Computed values

Calculations on TcBr3 [Pmmn] with r2SCAN+rVV10 yield an effective electron mass in the a direction of 0.83 mₑ, a c-axis electron effective mass of 5.5 mₑ and a conduction-band effective mass along b of 22 mₑ.
With r²SCAN, we obtain for Hf1 Rh2 Sr1 [#123] an ωp of 4.33 eV, a square root of the mean-square Fermi velocity of 6.42 ×10⁵ m/s, a ρ0 × λ of 17.9 ×10⁻¹⁶ Ω m², an ωp,min of 4.28 eV, a largest principal plasma frequency of 4.42 eV and a ρ × λ (best axis) of 16.0 ×10⁻¹⁶ Ω m².
Calculations on Ga2 Hf6 Mn1 [#189] with r²SCAN yield a net magnetic moment μ of 0.00 μB/atom.
With r²SCAN, we obtain for ordered In0.5Ga0.5 [#11] a magnitude of CQ(Ga) of 10.6 MHz and a position of the highest-frequency peak in the gallium NQR spectrum of 6.11 MHz.
Calculations on BaRu4As12 [Im-3] with r²SCAN yield an EFG tensor eigenvalue Vzz for Ba of 0.00 ×10²¹ V/m², an EFG tensor eigenvalue Vzz for Ru of 5.80 ×10²¹ V/m², an asymmetry parameter η of the Ru EFG tensor of 0.00, a magnitude of CQ(Ru) of 64.5 MHz, a position of the highest-frequency peak in the ruthenium NQR spectrum of 19.3 MHz and an EFG tensor eigenvalue Vzz for As of -13.3 ×10²¹ V/m².
Calculations on Ba2PdAu2 [C2/m] with r²SCAN yield a λ_dip (reflectance) of 430 nm and a reflectivity at the dip of 33 %.
With r²SCAN, we obtain for Au1 C2 Nb4 Sn1 [#187] a width of the photon-energy range with hyperbolic dispersion of 0.07 eV and an average interband dielectric loss factor ε″ over the 800–2500 nm band of 54.
Calculations on B4 Ir3 Rh3 Y2 [#10] with r²SCAN yield a closest Ir–B contact distance of 2.20 angstrom, a closest Rh–B contact distance of 2.21 angstrom and a closest Y–B contact distance of 3.11 angstrom.
Calculations on Cl6 Fr3 Ti1 [#15] with r2SCAN+U+rVV10 yield an opposite-spin valence band edge below the VBM of 1.74 eV and an absolute difference between majority- and minority-spin CBM energies of 0.62 eV.
With r²SCAN, we obtain for B3 Ir1 Rh3 [#148] a bulk modulus B of 245 GPa.
With r²SCAN, we obtain for As3 Ca2 Pt7 Sc1 [#119] an unscreened intraband plasma energy of 2.54 eV, a lowest bare plasma energy over all polarisations of 2.11 eV, a lowest plasmon excitation energy of 13.63 eV, a plasmonic FOM (−Re ε/Im ε) at 633 nm of 0.10, a total solar absorptance of an opaque surface of 44 % and a T_vis of a 10 nm film of 23 %.
Calculations on C10H6ClNO2 [P21/c] with r2SCAN+rVV10 yield a volume of 10.7 Å^3/atom.